Calculated properties

O_i migration along the (101) twin boundary of MnP-structure NiSi / PBEsol (remark: not checked against measurements; some host atoms leave their sites in the lowest form) / segregation energy from the same defect in bulk NiSi (negative if bound) -1.74 eV